Simulation summary

PtP2 (space group R-3m); r2SCAN+D4; magnetic moment 0.00 μB per atom